First-principles data

[r2SCAN+rVV10] germanium(II) fluoride (Pnma, no. 62): electrons per atom (filled shells, Ge 4s) = 1.7, band centre from the valence band top (filled shells, Ge 4s) = -3.52 eV, electrons per atom (filled shells, Ge 4p) = 1.0, band centre from the valence band top (filled shells, Ge 4p) = -3.19 eV, electrons per atom (filled shells, F 2p) = 5.6, band centre from the valence band top (filled shells, F 2p) = -3.92 eV
[DFT-r2SCAN] Sr-La-Mg compound SrLaMg2 (P4/mmm, no. 123): quadrupole coupling size (La) = 15.2 MHz, highest NQR line (La) = 3.25 MHz
[DFT-r2SCAN] scandium nickel arsenide ScNiAs2 (P4/nmm, no. 129): interband ε2 (0.5 eV) = 126, interband ε2 (0.75 eV) = 66, interband ε2 (1 eV) = 42, interband ε2 (1.25 eV) = 25, interband ε2 (1.5 eV) = 18, interband ε2 (2 eV) = 16
[DFT-r2SCAN] Sr-Pt compound SrPt (Cmcm, no. 63): mean Bader charge (Sr) = 1.35 e, mean Bader charge (Pt) = -1.35 e
[DFT-r2SCAN] Sr2ScS3 (P-3m1): permittivity at 633 nm (ε1) = 0.72, permittivity at 633 nm (ε2) = 1.1
[DFT-r2SCAN] Fe-Ir-Al compound Fe5IrAl6 (Cmmm, no. 65): elastic constant (C44) = 100 GPa, elastic constant (C55) = 99.4 GPa, elastic constant (C66) = 120 GPa
[r2SCAN+rVV10] K2SrUTe4 (P2/m): electron density of states mass = 2.6 m_e, effective density of conduction states at 300 K = 1e+20 per cm³, distance to the next conduction band of its spin = 0.28 eV, distance to the conduction bottom of the other spin = 1.11 eV, hole mass = 1.1 m_e, hole density of states mass = 1.2 m_e
[r2SCAN+U+rVV10 shifted to the HSE06 gap] cesium potassium manganese chloride Cs3KMn2Cl8 (P-3m1, no. 164): onset of direct absorption at 1 per μm = 5.59 eV, calculated onset above band gap = 0.18 eV, onset of direct absorption at 10 per μm = 6.79 eV, direct absorption at 589 nm = 0.00 per μm, efficiency of an ideal solar cell 0.5 μm thick by direct absorption = 0.0 %
[DFT-r2SCAN] calcium vanadium fluoride CaVF7 (P2_1/m, no. 11): electron density of states mass = 12 m_e, effective density of conduction states at 300 K = 1e+21 per cm³, distance to the next conduction band = 0.00 eV, hole mass = 9.8 m_e, hole density of states mass = 10 m_e, effective density of valence states at 300 K = 7.9e+20 per cm³
[r2SCAN+rVV10] spinel Cr2CuTe4: mean Bader basin volume (Cu) = 16.6 Å³, mean Bader basin volume (Cr) = 12.1 Å³, mean Bader basin volume (Te) = 33.0 Å³
[DFT-r2SCAN] VCrFeGe (F-43m): interband ε2 (0.5 eV) = 16, interband ε2 (0.75 eV) = 22, interband ε2 (1 eV) = 30, interband ε2 (1.25 eV) = 18, interband ε2 (1.5 eV) = 15, interband ε2 (2 eV) = 31
[DFT-r2SCAN] Ti-Ga-Al compound Ti3Ga2Al (Cmmm, no. 65): field gradient Vzz (Ga) = -7.87 ×10²¹ V/m², field gradient's asymmetry (Ga) = 0.06, quadrupole coupling size (Ga) = 32.5 MHz, highest NQR line (Ga) = 16.3 MHz, field gradient Vzz (Al) = -2.83 ×10²¹ V/m², field gradient's asymmetry (Al) = 0.06
[DFT-r2SCAN] titanium nickel silicide TiNi5Si (P4/mmm, no. 123): volume = 11.7 Å³/atom
[r2SCAN+rVV10] C4H14Na2O9S4 (Pc, no. 7): elastic constant (C11) = 27.7 GPa, elastic constant (C12) = 16.7 GPa, elastic constant (C13) = 14.2 GPa, elastic constant (C22) = 36.1 GPa, elastic constant (C23) = 16.2 GPa, elastic constant (C33) = 39.2 GPa
[DFT-r2SCAN] Li2MnN2 (P-3m1): mean Bader charge (Li) = 0.85 e, mean Bader charge (Mn) = 1.64 e, mean Bader charge (N) = -1.67 e
[DFT-r2SCAN] Ta-Nb-W compound Ta8NbW2 (C2/m, no. 12): mean Bader charge (Ta) = 0.20 e, mean Bader charge (Nb) = 0.17 e, mean Bader charge (W) = -0.90 e
[r2SCAN+U+rVV10] magnesium vanadium iodide Mg5VI12 (C2/m, no. 12): volume = 34.0 Å³/atom
[r2SCAN+rVV10] zirconium telluride Zr3Te4 (P6_3/m, no. 176): resistivity times mean free path along worst axis = 110 ×10⁻¹⁶ Ω m²
[DFT-r2SCAN] ScHfAu6 (Pmm2): volume = 17.9 Å³/atom
[r2SCAN+rVV10] C16H20O2P2 (P2_1/c, no. 14): formation energy = -0.13 eV/atom
[DFT-r2SCAN] Sc-Au-Al compound Sc2Au4Al3 (Cmce, no. 64): formation energy = -0.68 eV/atom
[DFT-r2SCAN] La-Co-In compound La8Co4In (C2/m, no. 12): shear modulus = 14.0 GPa, Young's modulus = 37.5 GPa, Poisson ratio = 0.34, density = 6.72 g/cm³, hydrostatic bulk modulus = 38.7 GPa, universal anisotropy index = 0.99
[DFT-r2SCAN] CaPt2In (P63/mmc): formation energy = -0.82 eV/atom
[DFT-HSE06] Rb3AgCo2Cl8 (P-3m1): sizes of the largest moments within atomic spheres (Co) = 2.57 μB
[r2SCAN+rVV10] Bi2SbSe4 (C2/m, no. 12): volume = 30.1 Å³/atom
[DFT-r2SCAN] Co-Al compound CoAl3 (P4_2/mnm, no. 136): plasma frequency = 2.49 eV, rms Fermi velocity = 4.25 ×10⁵ m/s, resistivity times mean free path = 35.3 ×10⁻¹⁶ Ω m², lowest plasma frequency = 2.31 eV, highest plasma frequency = 2.57 eV, resistivity times mean free path along best axis = 33.4 ×10⁻¹⁶ Ω m²
[r2SCAN+rVV10] Ba-Rh-Pd-Bi compound BaRhPdBi2 (P2_1/m, no. 11): absorption of a small sphere in water (400 to 700 nm) = 26 μm²/μm³, absorption of a small sphere in water (700 to 1350 nm) = 7.4 μm²/μm³
[r2SCAN+rVV10] C8H12CdCl2N6O6 (P-1): shear modulus = 7.5 GPa, Young's modulus = 19.9 GPa, Poisson ratio = 0.32, density = 2.15 g/cm³, hydrostatic bulk modulus = 17.4 GPa, universal anisotropy index = 1.2
[r2SCAN+U+rVV10] manganese gallium chloride Mn3Ga2Cl8 (C2/m, no. 12): electron effective mass = 6.60 m_e
[r2SCAN+U] NiIn2TiO6 (R3): hole mass (in the ab plane) = 4.3 m_e, hole mass (along c) = 5.7 m_e
[r2SCAN+rVV10] calcium lanthanum antimonide Ca2La3Sb3 (P6_3/mcm, no. 193): site moments (Ca) = 0.13 μB, site moments (La) = 0.17 μB, site moments (Sb) = -0.03 μB
[r2SCAN with spin–orbit coupling] dichromium triselenide (R-3m, no. 166): magnetic anisotropy constant = -0.34 MJ/m³, magnetic anisotropy energy = -0.11 meV per magnetic atom, spin magnetisation = 0.69 T